Simulation summary

When the (101) surface of FeSn2 (space group I4/mcm) is calculated with r2SCAN meta-GGA, the surface energy per unit area is 0.75 J/m^2.

When the (011̄2) Cu₇Y₂ surface (space group R3̄m, #166) is calculated with r2SCAN meta-GGA, the surface energy per unit area is 1.39 J/m^2.